DFT results

Compound, Space group, System, Theory, Result, experiment
cubic Mn3Si, "Pm-3m, No. 221", -, r2SCAN meta-GGA, density 6.51 g/cm³; energy above competing phases 51 meV/atom; cohesive energy 3.82 eV/atom; states at Fermi level 0.45 per eV per atom, Mn3Si (Fm-3m): density = 6.72 g/cm³
LiNbO2, P63/mmc, -, r2SCAN meta-GGA, energy of formation -2.61 eV per atom, -
(NH4)6Zn6RhF21, R-3, -, r2SCAN+rVV10, density 3.54 g/cm³; energy above competing phases 24 meV/atom; cohesive energy 3.60 eV/atom, -
TiRuP, P-62m, -, r2SCAN+rVV10, energy of formation -1.11 eV per atom, -
orthorhombic Ni3CoSi8, "Cmmm, No. 65", -, r2SCAN meta-GGA, calculated band gap 0.00 eV, -
tetragonal AuZnAgSiTe4, "I-4, No. 82", temperature: 300, "derived from AMSET without the carriers' screening of phonons (r2SCAN's bands fitted to HSE06's, with spin-orbit coupling), and from the phonons' Boltzmann equation (r2SCAN+rVV10)", peak figure of merit with electrons at 300 K for the calculated lattice 0.34, -
hexagonal InSc2C, "P63/mmc, No. 194", -, DFT (PBEsol), net moment 0.00 μB per atom, -
triclinic NH4Na2Tl3Be2InAlF14, "P1, No. 1", -, r2SCAN meta-GGA, density 5.07 g/cm³; energy above competing phases 17 meV/atom; cohesive energy 4.24 eV/atom, -
HfBi, P213, -, "phonons alone in r2SCAN, at 300 K", mean free path of electrons at 300 K in r2SCAN 7.6 nm, -
orthorhombic TaAg3S4, "Pmn21, No. 31", (110) surface, r2SCAN+rVV10, surface energy 0.28 J/m², -
Nb2SiTe4, P21/c, "temperature: 600, bands: hse06, carriers: electrons, doping: 19", r2SCAN's bands fitted to HSE06's (with spin-orbit coupling), "band gap of the bands used, in HSE06 with spin-orbit coupling 0.31 eV", -
In2GaAlSe4, P3m1, carriers: electrons, a thermal average over PBEsol's bands (fitted to HSE06's), electrons' conductivity mass on HSE06's bands 0.180 mₑ, -
tetragonal GaHg2Mg5, "I4/mcm, No. 140", -, r2SCAN meta-GGA, energy of formation -0.20 eV per atom, -
orthorhombic Sn3CrInZn7ON11, "Pmn21, No. 31", -, MS2, net moment 0.00 μB per atom, -
monoclinic HgBa2F6, "P21/c, No. 14", gap: G0W0, the Bethe-Salpeter equation (on r2SCAN's bands), binding energy of the lowest singlet exciton by the Bethe-Salpeter equation 1.581 eV; height of the first bright exciton above the lowest singlet 191 meV; separation of the lowest singlet from the first that isn't dark 28 meV; total oscillator strength of the first bright exciton 0.14 per nm³; best-polarised oscillator strength of the first bright exciton 0.4 per nm³; height of the lowest singlet exciton above the lowest triplet 1303.8 meV, -
cubic Bi3Y5O12, "Im-3m, No. 229", -, r2SCAN meta-GGA, bulk modulus 108 GPa, -
rhombohedral Mo3WTe8, "R3m, No. 160", -, r2SCAN+rVV10, net moment 0.00 μB per atom, -
cubic BeTe, "F-43m, No. 216", -, HSE06 hybrid DFT, "least vertical distance from the electrons' band to the next, near its edge, in HSE06, up to 5 eV 0.68 eV", -
SrAl2GeO6, P312, -, r2SCAN meta-GGA, density 4.18 g/cm³; cohesive energy 5.84 eV/atom, -
rhombohedral AlBeAsPo, "R3m, No. 160", "temperature: 300, mass of: Al, mass: 9.0", "Boltzmann equation in r2SCAN+rVV10, with Al's mass set to 9", "share of the lattice thermal conductivity that is tunnelling between modes at 300 K by the Boltzmann equation in r2SCAN, with one element's mass changed 0.00 %; share of the heat-carrying phonons' scattering that is by four-phonon collisions at 300 K by the Boltzmann equation in r2SCAN, with one element's mass changed 10.0 %; free path beyond which half of the heat is carried at 300 K by the Boltzmann equation in r2SCAN, with one element's mass changed 173.4 nm; lattice thermal conductivity along a at 300 K by the Boltzmann equation in r2SCAN, with one element's mass changed 59.48 W/(m K); lattice thermal conductivity along b at 300 K by the Boltzmann equation in r2SCAN, with one element's mass changed 59.48 W/(m K); lattice thermal conductivity along c at 300 K by the Boltzmann equation in r2SCAN, with one element's mass changed 34.84 W/(m K)", -
NaAl4W3Re4O27, Pmc21, "wavelength: 633, thickness: 10", "r2SCAN, from the optical spectrum", plasma energy of the free electrons 3.48 eV, -
Sr2Sn, Pnma, (102) surface, r2SCAN+rVV10, surface energy 0.74 J/m², -
CdZnS2, I-42d, -, G0W0 with spin-orbit coupling, calculated band gap 2.91 eV, -
tetragonal AgMgSb, "I-4c2, No. 120", (001) surface, r2SCAN+rVV10, ionization potential 4.43 eV, -
trigonal Rb3B3C12N3H2, "P321, No. 150", -, r2SCAN meta-GGA, volume 13.4 Å³ per atom, -
CoNiAs4, P21/c, -, r2SCAN meta-GGA, shear modulus 86 GPa; Young's modulus 211 GPa, -
cubic CuIr4Ti4Li3Si4, "P-43m, No. 215", -, HSE06 hybrid DFT, calculated band gap 1.28 eV, -
Fe2TiO5, Cmcm, -, "HSE06, on the structure from r2SCAN+U", electronic permittivity 5.18, -
cubic PtPbS, "P213, No. 198", -, r2SCAN meta-GGA, energy above competing phases 54 meV/atom, -
tetragonal Be2LiBO4, "I-4, No. 82", temperature: 300, r2SCAN meta-GGA, lattice thermal conductivity in its best direction at 300 K by the Boltzmann equation in r2SCAN 96.66 W/(m K); mean lattice thermal conductivity with one isotope of each element at 300 K by the Boltzmann equation in r2SCAN 96.80 W/(m K); share of the heat-carrying phonons' scattering that is by four-phonon collisions at 300 K by the Boltzmann equation in r2SCAN 2.4 %; free path beyond which half of the heat is carried at 300 K by the Boltzmann equation in r2SCAN 94.8 nm; lattice thermal conductivity along a at 300 K by the Boltzmann equation in r2SCAN 96.66 W/(m K); lattice thermal conductivity along b at 300 K by the Boltzmann equation in r2SCAN 96.66 W/(m K), -
cubic ReHfK2O6, "Fm-3m, No. 225", -, vdW-DF-cx, net moment 0.00 μB per atom, -
BaLaAlO4, P212121, -, r2SCAN meta-GGA, net moment 0.00 μB per atom, -